Calculated properties

* monoclinic Cd2RbCs3O4 (space group P2_1): DFT-r2SCAN formation enthalpy -1.23 eV per atom
* monoclinic BaSb2O4 (space group C2/c): DFT-r2SCAN cell volume per atom 18.6 Å^3/atom
* GaTeBr (space group Pnma): DFT-HSE06 calculated minimum direct band gap 3.02 eV
* monoclinic AlBe2Cl2F5 (space group C2/m): DFT-r2SCAN calculated energy gap 7.02 eV
* rhombohedral ZnNi2La (space group R-3m): DFT-r2SCAN cell volume per atom 16.2 Å^3/atom
* rhombohedral V2LiF6 (space group R3): r2SCAN+U calculated density 3.52 g/cc, energy above the convex hull of competing phases 39 meV/atom
* tetragonal Ti4MnN5 (space group I4/m): DFT-r2SCAN cell volume per atom 9.5 Å^3/atom
* AlWB MAB phase: DFT-r2SCAN cell volume per atom 11.5 Å^3/atom